Computed values

H2S adsorbate on clean α-quartz SiO2(0001), siloxane-terminated, 0.70 intact molecules per nm² by r2SCAN+rVV10 -> min. nonbonded d(S···O), S in adsorbate, O in surface 3.20 Å, maximum change in S–H bond length upon adsorption 0.001 Å
unsupported 4-cation-layer slab model of the rutile (P42/mnm) TiO2 (110) surface, pristine surface by LDA on r2SCAN+rVV10 geometries (remark: not checked against measurements) -> surface energy γ (mean of both faces) 0.8 J/m², absolute electrostatic potential energy difference between the vacuum regions on either side of the slab 0.00 eV
Si(111), with one H on each top Si atom, ordered monolayer of the alkene C6H12 (Si-H* + R-CH=CH2 → Si-CH2CH2R*, R = butyl), 3.91 molecules per nm², 2 per cell by rev-vdW-DF2 (remark: this kind of calculation missed its lab check) -> d_SAM (top uncoated-surface atom to top adsorbate atom, excl. H) 7.1 Å
low-density amorphous InGaZnO4 (5.53 g/cm³), In atom (bonded to 6 O; 3.94 Å from the defect) at an O vacancy (charge 0; the missing O was bonded to 4 In; nearest metals In at 2.0 Å, In at 2.1 Å, In at 2.5 Å, In at 2.5 Å and Ga at 3.5 Å) by r²SCAN (remark: not checked against measurements; a learned potential made the glass; with the core hole its sign may differ) -> In 1s binding energy shift without final-state effects, relative to the In average in the defect-free film 0.23 eV, In 1s binding energy shift in the initial-state approximation, relative to the same atom without the defect 0.04 eV
(110) facet of IrAl, Al/Ir-terminated, with adsorbed AlF, in-plane cell area 1.02 nm² by r2SCAN+rVV10//rev-vdW-DF2 (remark: not checked against measurements; the surface itself rearranges) -> average binding energy per adsorbate at 13.7 per nm², with negative meaning bound -2.81 eV
amorphous oxide with a metal composition of In:Ga:Zn = 2:1:1, O atom (bonded to 2 In, 1 Ga and 1 Zn at 1.87 to 2.43 Å), sample 3, generated by quenching, no defect introduced by HSE06 on r2SCAN geometries (remark: such values missed their lab check; a learned potential made the glass) -> NQCC C_Q for ¹⁷O -2.86 MHz
Si at the Σ11 [1-10] symmetric tilt grain boundary with (113) boundary plane in fcc Ir, boundary loaded with 1.17 solute atoms per nm² by RPBE (remark: the same calculation in r2SCAN missed its lab check) -> strongest-binding-site segregation energy, relative to the most stable site in bulk Ir (negative if bound) -0.52 eV
near-interface Si dangling bond with three O neighbours in SiO2/Si(001) (model 2), 2.6 Å into the amorphous SiO2 from interface 1, total charge 0, reaction: among the atoms of Si• + HCl, a step that breaks H-Cl and Si-H and forms Si-H and Si-Cl by r²SCAN (remark: one path at one site in one model; a more direct path may be much lower; only H's modes are counted, with one too many at the saddle; not checked against measurements) -> ZPE(TS) − ZPE(initial state), H isotope -0.024 eV, ZPE correction to the forward barrier (D) -0.017 eV, zero-point energy correction to the reverse barrier for hydrogen 0.117 eV, zero-point energy correction to the reverse barrier for deuterium 0.083 eV, ΔZPE of reaction for H -0.141 eV, reaction ZPE change, products minus reactants, with D -0.100 eV
dissociation of adsorbed O2 into 2 adsorbed O atoms on Co/Si-terminated CoSi2(110) by optB88-vdW//rev-vdW-DF2 (remark: the same calculation in rev-vdW-DF2 missed its lab check; it probably has a faster way to split) -> reaction barrier measured from the adsorbed reactant 0.01 eV, ETS relative to the gas-phase reactant -3.16 eV
amorphous Si2N2O surface model with NH2, OH and NH groups at respective areal densities of 1.7, 3.4 and 3.4 nm⁻², reaction O-H* + SiCl4 → O-SiCl3* + HCl, A = 1.18 nm² per cell by r2SCAN+rVV10 (remark: one patch of a glass that a learned potential made; the slab has a lower form) -> q_Bader of the reacting O atom at the transition state -1.57 e, q_Bader of the reacting H atom at the transition state 0.65 e, q_Bader of the reacting Si atom at the transition state 3.04 e, q_Bader of the reacting Cl atom at the transition state -0.70 e
amorphous oxide with a metal composition of In:Ga:Zn = 1:3:6, O atom (bonded to 2 Ga and 1 Zn; 3.73 Å from the defect) at an O vacancy (charge +2; the missing O was bonded to 1 Ga and 2 Zn; nearest metals Ga at 1.8 Å, Zn at 2.6 Å, Zn at 3.0 Å, Zn at 3.3 Å and Zn at 3.5 Å) by r²SCAN (remark: not checked against measurements; a learned potential made the glass; includes a lasting rearrangement of the glass; without the cell's charged background, about 0.2 eV higher per unit of positive charge; with the core hole its sign may differ) -> O 1s binding energy shift without final-state effects, relative to the O average in the defect-free film 0.49 eV, O 1s binding energy shift in the initial-state approximation, relative to the same atom without the defect 0.16 eV
B-Nb2O5 (#15), Cl interstitial (Cl_i), best-case growth conditions for incorporation, μ_Cl = -1.2 eV with the elemental standard state as zero by r2SCAN with HSE06 band edges (remark: a lower state may be missing; an unsure finite-size correction; not checked against measurements) -> defect formation energy of the +5 charge state for EF at the valence band edge -3.85 eV, defect formation energy of the +4 charge state for EF at the valence band edge -1.82 eV
gaseous AlHMe2, name: hydridodimethylaluminium (DMAH) by r2SCAN-D4//ωB97X-D3(BJ) (remark: this method's mean absolute error is over its lab check's limit) -> vertical ionization potential 9.71 eV
SiFCH3* dissociation into CH3* and SiF* on Mo(110) by harmonic transition-state theory on r2SCAN+rVV10//rev-vdW-DF2 (remark: the same calculation in rev-vdW-DF2 missed its lab check on barriers) -> log10 kf(200 °C) in s⁻¹ 10.0, log10 kf(300 °C) in s⁻¹ 10.5, log10 kf(400 °C) in s⁻¹ 10.9, 300 °C reverse rate constant per site at unit coverages, log10(k/s⁻¹) 3.0
4H-SiC, Zr-on-C substitution (Zr_C), 4H polytype, C k site, charge state +1, 1 unpaired electron, Zr relaxed off-site, free-carrier scattering neglected, defect concentration 1×10²⁰ cm⁻³ by HSE06 (partly with r2SCAN force constants) + T-matrix and Boltzmann transport (remark: the same calculation in r2SCAN missed its lab check on dopants that give free carriers; the defect's scattering is probably a little low; leaves out scattering by the defect's spin or reorientation; from a small supercell, whose images affect the defect strongly) -> mean phonon-defect scattering rate τ⁻¹ at a frequency of 2 THz 1.1 ns⁻¹, mean phonon-defect scattering rate τ⁻¹ at a frequency of 3 THz 8.7 ns⁻¹, mean phonon-defect scattering rate τ⁻¹ at a frequency of 4 THz 100 ns⁻¹, mean phonon-defect scattering rate τ⁻¹ at a frequency of 6 THz 210 ns⁻¹, mean phonon-defect scattering rate τ⁻¹ at a frequency of 8 THz 230 ns⁻¹, mean phonon-defect scattering rate τ⁻¹ at a frequency of 12 THz 250 ns⁻¹
monoclinic ZrO2, space group P21/c, with Al on 12.5% and W on 6.25% of cation sites, fully relaxed, single Zr26Al4W2O64 SQS by PBEsol (remark: not checked against measurements) -> mean electronic dielectric constant 5.23